Computed values

revTPSS predicts that Li2PtIn [F-43m] has a density of states within about 0.2 eV of the Fermi level of 0.344 states/eV per atom and a mean Fermi velocity of 9.112 10⁵ m/s.
DFT-LDA gives intermetallic CuIr [P6̄m2, No. 187] a density of states within about 0.2 eV of the Fermi level of 1.125 states/eV per atom, a shear modulus (Hill average) of 102.1 GPa, a Young's modulus (Hill average) of 273.6 GPa, an elastic constant C11 of 495.8 GPa, an elastic constant C12 of 233.0 GPa and an elastic constant C13 of 176.2 GPa.
r2SCAN meta-GGA predicts that B11 ZrAg [P4/nmm] (+3.6% uniaxial strain along [110], other dimensions held) has a density of states within about 0.2 eV of the Fermi level of 0.555 states/eV per atom, a mean Fermi velocity of 4.682 10⁵ m/s, a Drude plasma energy (mean over directions) of 4.277 eV, a resistivity times mean free path, ρλ (mean over directions) of 14.25 10⁻¹⁶ Ω m², an energy relative to the unstrained cell of 14.52 meV/atom and a uniaxial stress, positive in tension of 6.222 GPa.
DFT (PBE) gives tetragonal lanthanum dicarbide (P = 4 GPa) a density of states within about 0.2 eV of the Fermi level of 0.327 states/eV per atom and a mean Fermi velocity of 7.396 10⁵ m/s.
revPBE gives gamma-zirconium monohydride a density of states within about 0.2 eV of the Fermi level of 0.537 states/eV per atom and a mean Fermi velocity of 3.082 10⁵ m/s.
DFT (PBEsol) gives blue gold (AuIn₂) a density of states within about 0.2 eV of the Fermi level of 0.349 states/eV per atom, a mean Fermi velocity of 11.30 10⁵ m/s, a Drude plasma energy (mean over directions) of 7.407 eV and a resistivity times mean free path, ρλ (mean over directions) of 11.09 10⁻¹⁶ Ω m².
rev-vdW-DF2 gives intermetallic InCu [P4/nmm, No. 129] (in the unit cell of TiCu) a density of states within about 0.2 eV of the Fermi level of 0.295 states/eV per atom and a mean Fermi velocity of 10.00 10⁵ m/s.
DFT (PBE) predicts that beta-MgPd3 [Pm-3m] (on the lattice of TiPd3) has a density of states within about 0.2 eV of the Fermi level of 0.945 states/eV per atom and a mean Fermi velocity of 3.190 10⁵ m/s.
optB88-vdW predicts that RuIr [P-3m1] has a density of states within about 0.2 eV of the Fermi level of 0.918 states/eV per atom and a mean Fermi velocity of 5.126 10⁵ m/s.
DFT (PBEsol) predicts that intermetallic Cu₂RhPt [P4mm, No. 99] has a density of states within about 0.2 eV of the Fermi level of 1.164 states/eV per atom, a mean Fermi velocity of 2.898 10⁵ m/s, a shear modulus (Hill average) of 83.04 GPa, a Young's modulus (Hill average) of 221.4 GPa, an elastic constant C11 of 351.9 GPa and an elastic constant C12 of 149.1 GPa.
DFT (PBEsol) gives intermetallic Mo₃Ag [Pm3̄m, No. 221] (in the unit cell of Mo₃Ni) a density of states within about 0.2 eV of the Fermi level of 0.548 states/eV per atom and a mean Fermi velocity of 6.941 10⁵ m/s.
revPBE predicts that hafnium niobium nitride (HfNbN₂) [P6̄m2, No. 187] has a density of states within about 0.2 eV of the Fermi level of 0.354 states/eV per atom and a mean Fermi velocity of 4.482 10⁵ m/s.
DFT (PBE) gives titanium tantalum germanide (TiTaGe₂) [P4/mmm, No. 123] a density of states within about 0.2 eV of the Fermi level of 0.771 states/eV per atom.
r2SCAN+rVV10 predicts that tetragonal YC2 [I4/mmm] has a density of states within about 0.2 eV of the Fermi level of 0.243 states/eV per atom and a mean Fermi velocity of 9.659 10⁵ m/s.
DFT (PBEsol) gives hafnium tungsten molybdenum carbide (HfWMoC₂) [R3m, No. 160] a density of states within about 0.2 eV of the Fermi level of 0.668 states/eV per atom, a Drude plasma energy (mean over directions) of 4.820 eV, a Drude plasma energy (in the basal plane) of 4.720 eV, a Drude plasma energy (along c) of 5.014 eV, a resistivity times mean free path, ρλ (mean over directions) of 8.963 10⁻¹⁶ Ω m² and a resistivity times mean free path, ρλ (in the basal plane) of 9.116 10⁻¹⁶ Ω m².
WC gives intermetallic AlPt [Pm3̄m, No. 221] (in the unit cell of ScPt) a density of states within about 0.2 eV of the Fermi level of 0.379 states/eV per atom.
r2SCAN meta-GGA predicts that Ge3Sn [P-4m2] has a density of states within about 0.2 eV of the Fermi level of 0.030 states/eV per atom.
WC gives alpha-Zr [P63/mmc] a density of states within about 0.2 eV of the Fermi level of 1.012 states/eV per atom and a mean Fermi velocity of 3.394 10⁵ m/s.
vdW-DF predicts that intermetallic MoAg [Pmma, No. 51] has a density of states within about 0.2 eV of the Fermi level of 0.930 states/eV per atom and a mean Fermi velocity of 3.501 10⁵ m/s.
r2SCAN meta-GGA gives Hf2Si [I4/mcm] a density of states within about 0.2 eV of the Fermi level of 0.363 states/eV per atom.
DFT (PBE) predicts that intermetallic Cu₃Sn [P6₃/mmc, No. 194] has a density of states within about 0.2 eV of the Fermi level of 0.256 states/eV per atom.
r2SCAN meta-GGA gives nickel tin phosphide (Ni₃Sn₂P₂) [R3̄m, No. 166] a density of states within about 0.2 eV of the Fermi level of 0.538 states/eV per atom.
DFT (PBEsol) predicts that ditantalum silicide (Ta₂Si) [I4/mcm, No. 140] (+1% (110) biaxial strain) has a density of states within about 0.2 eV of the Fermi level of 0.551 states/eV per atom, a Drude plasma energy (mean over directions) of 3.384 eV, a resistivity times mean free path, ρλ (mean over directions) of 17.60 10⁻¹⁶ Ω m², an energy relative to the unstrained cell of 4.186 meV/atom and a mean in-plane stress, positive in tension of 4.093 GPa.
DFT (PBEsol) predicts that Zr₂HfCN₂ [I4/mmm, No. 139] (in the unit cell of Ti₂HfCN₂) has a density of states within about 0.2 eV of the Fermi level of 0.233 states/eV per atom, a Drude plasma energy (mean over directions) of 7.496 eV, a Drude plasma energy (in the basal plane) of 7.699 eV, a Drude plasma energy (along c) of 7.073 eV, a resistivity times mean free path, ρλ (mean over directions) of 8.722 10⁻¹⁶ Ω m² and a resistivity times mean free path, ρλ (in the basal plane) of 8.426 10⁻¹⁶ Ω m².